Simulation summary

compound & system & functional & remark & isotropic component of the ¹⁷O hyperfine tensor [MHz] & smallest-magnitude ¹⁷O A-tensor principal component [MHz] & oxygen-17 principal hyperfine parameter A of intermediate magnitude [MHz] & ¹⁷O hyperfine coupling A$_{zz}$ (largest-magnitude principal value) [MHz] \\
\hline
InGaZnO$_{4}$ in a low-density amorphous state at 5.53 g/cm³ & O atom (neighbours Zn at 2.01 Å (which has 5 O), Zn at 2.05 Å (4 O), In at 2.16 Å (5 O), In at 2.16 Å (4 O); 3.52 Å from the defect) at an O vacancy (charge +1; the missing O was bonded to 3 In and 1 Zn; nearest metals In at 1.9 Å, Zn at 2.2 Å, In at 2.5 Å, In at 2.8 Å and In at 2.9 Å) & r2SCAN & not checked against measurements; a learned potential made the glass; this form is never the stable one in HSE06 & -84.0 & -71.0 & -71.0 & -109 \\